Computed values

At the PBE level, K4Ag2SbAs (space group Amm2) shows an average distance from Sb to its 2 nearest neighbors of 2.720 angstrom.
At the PBE level, K8Ag2Au2Bi3Sb (space group #8) shows an average distance from Sb to its 2 nearest neighbors of 2.711 angstrom and an average distance from Bi to its 2 nearest neighbors of 2.795 angstrom.